Q: What does r2SCAN give for kappa-phase Hf9Mo4Ge?
A: The average Hf Bader charge is 0.85 e, the average Mo Bader charge is -1.36 e and the average Ge Bader charge is -2.18 e.

Q: What does r2SCAN give for LaPt2In (P63/mmc)?
A: The V_zz(La) is -8.13 ×10²¹ V/m², the EFG asymmetry parameter η at the La site is 0.00, the modulus of the lanthanum nuclear quadrupole coupling e²Qq/h is 40.5 MHz, the maximum lanthanum nuclear quadrupole resonance (NQR) frequency is 8.68 MHz, the V_zz(In) is 16.6 ×10²¹ V/m² and the EFG asymmetry parameter η at the In site is 0.00.

Task: estimate the r2SCAN+U result for Mn3F10 (P-1).
Answer: calculated lowest direct bandgap 0.45 eV

Q: What does r2SCAN+rVV10 give for Bi3InS6 (P21/m)?
A: The b-axis hole effective mass is 0.38 mₑ, the hole effective mass along c is 0.44 mₑ and the m_h* normal to the bc plane is 2.8 mₑ.

Task: estimate the r2SCAN result for Y5Ag2Si2 (Cmce).
Answer: σ_abs/V for a small spherical nanoparticle in water at λ = 400–700 nm 21 μm²/μm³ and σ_abs/V for a small spherical nanoparticle in water at λ = 700–1350 nm 7.8 μm²/μm³

Task: estimate the r2SCAN result for Ba2Ag3In (Cm).
Answer: average volume of barium atoms by Bader partitioning 29.1 Å³, average volume of silver atoms by Bader partitioning 28.9 Å³ and average volume of indium atoms by Bader partitioning 30.5 Å³

Task: estimate the r2SCAN+rVV10 result for Rb2SrCeTe4 (P2/m).
Answer: shortest Ce–Te bond length 3.07 Å, shortest Sr–Te bond length 3.30 Å and shortest Rb–Te bond length 3.57 Å

Task: estimate the r2SCAN result for ScNi3CuB (P6/mmm).
Answer: ρλ figure of merit along the worst transport axis 14.9 ×10⁻¹⁶ Ω m²